{"compound": "ZrN", "space_group": "Fm-3m", "system": "under a constant hydrostatic pressure of 8 GPa, in tension along [111], other stresses relaxed, stress and strain counted from the hydrostatic state", "method": "DFT (r2SCAN)", "remark": "past the first instability in r2SCAN", "Zr-N bond length (most elongated bond of this type) under a tensile strain of 37.5% [Å]": 2.520, "Zr-N bond length (most elongated bond of this type) under a tensile strain of 40% [Å]": 2.542, "Zr-N bond length (most elongated bond of this type) under a tensile strain of 42.5% [Å]": 2.562, "Zr-N bond length (most elongated bond of this type) under a tensile strain of 45% [Å]": 2.583, "Zr-N bond length (most elongated bond of this type) under a tensile strain of 47.5% [Å]": 2.601}